First-principles data

At the HSE06 hybrid DFT level, a (11-20) film of PtB (about 9 Å thick, with Ag for the outermost Pt) shows a work function of 3.9 eV.
According to optB88-vdW, the (1 1 0) facet of cubic TiPd2In (space group Fm-3m, #225) (9.0 Å thick) has a density of electronic states g(E) within roughly 0.2 eV on either side of the Fermi level of 0.979 states/eV per atom.
At the r²SCAN+D3(BJ) level, the neutral point defect V_Ga (site 3 of 7) in trigonal Ga7AlTe4Se4 (space group P3m1, #156) (48 atoms per supercell) shows a mean radial displacement of the defect's first coordination shell (positive outward) of -0.327 Å and a maximum host-atom displacement Δr_max of 1.381 Å.
At the r²SCAN+D3(BJ) level, the point defect Ti_Sc in a sheet of ScSe2 (1 out of 12) (remark: doubtful: it includes the strain energy of another functional's geometry) shows a ΔE_sub of 1.6 eV.
At the PET-OMat-S (machine-learned potential) level, the point defect Hf_Ti in cubic Ti2MoCo (space group Fm-3m, #225) (1 out of 16) shows a ΔE_sub of 0.3 eV.
At the PET-OMat-S (machine-learned potential) level, Fe2CoGe (space group F-43m) shows a formation energy per atom of -0.2 eV atom⁻¹.
At the PET-OMAD-S (machine-learned potential) level, the point defect Bi_Sb (site 5 of 7) in monoclinic In4Al3Sb7 (space group Cm, #8) (1 out of 21) shows a ΔE_sub of 0.3 eV.
According to PET-OMat-S (machine-learned potential), a neutral Ni vacancy in Co3NiAl4 (space group P4/mmm) (32-atom cell, from the pure elements) has a formation enthalpy of 1.2 eV.
According to OFR2, the neutral point defect O_i in tetragonal TaRuPt2 (space group P4/mmm, #123) (32-site supercell, all Δμ = 0 relative to the elemental phases) (remark: doubtful: it includes the strain energy of another functional's geometry) has a formation enthalpy of 0.4 eV.
At the DFT-LDA level, orthorhombic Ti8SnGeN4O2 (space group Imm2, #44) (remark: doubtful: it includes the strain energy of another functional's geometry) shows a ΔH_mix relative to Ti4SnN2O (P-6m2) and Ti4GeN2O (P-6m2) of 3.966 meV/atom.
According to r2SCAN meta-GGA, the (1 0 0) facet of triclinic CsSnSe3 (space group P-1, #2) (11.8 Å thick) has a CBM depth below vacuum of 3.7 eV.
At the PET-MAD-S 1.6+D3(BJ) (machine-learned potential) level, the (100) surface of GaAl4N5 (space group I-4) (3.5 Å film) shows a specific surface energy of 3.9 J m-2.
At the DFT (PBEsol) level, the (0 1 0) facet of orthorhombic Y3Pt2PdIn2Sn (space group Amm2, #38) (13.3 Å thick) shows a work function of 3.6 eV.
According to DFT-LDA, the point defect Pb_Ga in cubic Cr6GaGe (space group Pm-3, #200) (1 out of 4) has a density of electronic states g(E) within roughly 0.4 eV on either side of the Fermi level of 0.754 states/eV per atom.
According to DFT (PBEsol), the (1 0 0) facet of tetragonal BaPd2Sb2 (space group P4/nmm, #129) (7.1 Å thick) has a work function of 3.8 eV.
At the rev-vdW-DF2 level, the point defect P_Bi in tetragonal Mg2InBi (space group P4/mmm, #123) (1 out of 8) shows a density of electronic states g(E) within roughly 0.4 eV on either side of the Fermi level of 0.397 states/eV per atom.
At the HSE06 hybrid DFT level, orthorhombic Na2HgGeS4 (space group Fmm2, #42) shows a cell volume per atom of 25 Å3/atom.
At the DFT (PBEsol) level, trigonal CoAg2Cu3 (space group P-3m1, #164) shows a density of electronic states g(E) within roughly 0.2 eV on either side of the Fermi level of 0.544 states/eV per atom, a spin polarization near the Fermi level of -44.02 % and a largest on-site spin moment of 1.641 μ_B.
At the HSE06 hybrid DFT level, a neutral Cd-on-Te antisite (next to 4 Cd) in Cd5Zn3Se6Te2 (space group R3m) (48-atom cell, from the pure elements) shows a formation enthalpy of 2.6 eV.
At the rev-vdW-DF2 level, the point defect Ba_Sr in tetragonal SrGaSi (space group I4_1md, #109) (1 out of 10) (remark: doubtful: it includes the strain energy of another functional's geometry) shows a ΔE_sub of 0.2 eV.
At the r2SCAN meta-GGA level, SrW4O12 (space group Im-3m) shows a density of electronic states g(E) within roughly 0.4 eV on either side of the Fermi level of 0.140 states/eV per atom.
At the DFT (PBEsol) level, the point defect Mo_Ta in orthorhombic TaWSi (space group Pnma, #62) (1 out of 8) shows a density of electronic states g(E) within roughly 0.4 eV on either side of the Fermi level of 0.601 states/eV per atom.
At the vdW-DF-C09 level, the point defect P_N (next to 6 Ta) in hexagonal Ta2MoN3 (space group P-6m2, #187) (1 out of 12) (remark: doubtful: it includes the strain energy of another functional's geometry) shows a ΔE_sub of 3.7 eV.
According to HSEsol, the point defect Gd_Y in tetragonal LaYRu2Si2 (space group P4mm, #99) (1 out of 4) has a density of electronic states g(E) within roughly 0.4 eV on either side of the Fermi level of 0.499 states/eV per atom, a spin polarization near the Fermi level of -0.66 %, a total spin moment m_s of the cell of 7.479 μ_B and a largest on-site spin moment of 7.145 μ_B.
According to WC, the (001) surface of TiWSi4 (space group C2/m) (14.1 Å film) has a work function of 4.6 eV.
According to HSE06 hybrid DFT, MgCoB (space group P4/nmm) (remark: doubtful: it includes the strain energy of another functional's geometry) has a formation energy per atom of 0.0 eV atom⁻¹.
At the DFT (PBEsol) level, the (1 0 0) facet of stannite Cu2HgSiTe4 (12.2 Å thick) (remark: doubtful: the gap is so narrow that the bands may be crossed or inverted) shows a computed energy gap of 0.1 eV.
At the PET-OMat-S (machine-learned potential) level, the point defect Lu_Sr in monoclinic Sr2AuBiO6 (space group C2/m, #12) (1 out of 10) shows a ΔE_sub of -2.1 eV.
According to HISS, monoclinic Pb2STe (space group C2/m, #12) has a computed energy gap of 1.2 eV.
According to DFT (PBEsol), the (1 0 0) facet of tetragonal AgCu3 (space group P4/nmm, #129) (5.5 Å thick) has a work function of 4.5 eV.
According to HISS, Be2SnSiP4 (space group I-4) has a computed energy gap of 2.0 eV.
According to optB88-vdW, the (001) surface of TiTaB3 (space group Cmcm) (9.2 Å film) (remark: doubtful: it includes the strain energy of another functional's geometry) has a specific surface energy of 3.9 J m-2.